First-principles data

* monoclinic Ga2O3, +1% strain applied along the [010] axis: PBE distance from Ga to its farthest first-shell neighbor 2.125 Å, average strain perpendicular to the loading direction -0.271 %
* Ga5AlP6 [C222], +1.2% biaxial strain in the (001) plane: r2SCAN distance from Ga to its farthest first-shell neighbor 2.375 Å, perpendicular strain ε_⊥ along the (001) normal -1.056 %
* In2AlGaO6 [Cm, No. 8], -1.6% (001) biaxial strain: PBEsol distance from Ga to its farthest first-shell neighbor 1.936 Å, perpendicular strain ε_⊥ along the (001) normal 0.713 %
* InGa2AlO6 [Cm, No. 8], -2% strain applied along the [001] axis: PBE distance from Ga to its farthest first-shell neighbor 1.900 Å, average strain perpendicular to the loading direction 0.657 %
* YInGa2O6 [Cm, No. 8], +1.2% strain applied along the [100] axis: PBE distance from Ga to its farthest first-shell neighbor 2.180 Å, average strain perpendicular to the loading direction -0.333 %
* Ca5Ga2As6 [Pbam], -2.4% biaxial strain in the (100) plane: r2SCAN distance from Ga to its farthest first-shell neighbor 2.667 Å, perpendicular strain ε_⊥ along the (100) normal 1.112 %
* ScGaAl6N8 [C2/m, No. 12], -1.5% (100) biaxial strain: PBEsol distance from Ga to its farthest first-shell neighbor 2.158 Å, perpendicular strain ε_⊥ along the (100) normal 1.222 %
* Ga2AlPAs2 [Cm, No. 8], -2% (001) biaxial strain: PBEsol distance from Ga to its farthest first-shell neighbor 2.440 Å, perpendicular strain ε_⊥ along the (001) normal 1.554 %
* GaAlP2 [Cm, No. 8], +3% (010) biaxial strain: PBE distance from Ga to its farthest first-shell neighbor 2.454 Å, perpendicular strain ε_⊥ along the (010) normal -1.460 %
* Ga-jadeite (NaGaSi2O6), +1.5% strain applied along the [010] axis: PBE distance from Ga to its farthest first-shell neighbor 2.140 Å, average strain perpendicular to the loading direction -0.346 %
* InGa3N4 [Cm, No. 8], +1.5% (100) biaxial strain: PBEsol distance from Ga to its farthest first-shell neighbor 2.038 Å, perpendicular strain ε_⊥ along the (100) normal -0.853 %
* InGa3As3Bi [Amm2, No. 38], at p = 1 GPa: PBEsol distance from Ga to its farthest first-shell neighbor 2.682 Å, ΔV/V_0 -1.672 %